Simulation summary

- V5Al in C2/m: HSE calculated band gap 0.00 eV
- cubic Pb7SnSe8 in Fm-3m, no. 225, ε_biax = -1% in the (001) plane: GGA-PBEsol calculated band gap 0.00 eV